First-principles data

VIrAl₂ (P4/mmm, #123), 193Ir Mössbauer spectrum / DFT (r2SCAN) / δ(Ir) relative to metallic Ir -0.21 mm/s
Ca₆IrSb₂ (P6̄2m, #189), 193Ir Mössbauer spectrum / r²SCAN+rVV10 / δ(Ir) relative to metallic Ir 1.55 mm/s